Computed values

We ran PBE+D3(BJ) on an isolated sheet of Al2Bi2Cl8Cu2S3 (No. 176) (1 layer) and found that its cleavage energy is 0.24 J/m².
When the (11-20) AlAs3GaIn surface (No. 156) (4.1 Å film) is calculated with PBE+D3(BJ), the electron affinity is 3.62 eV.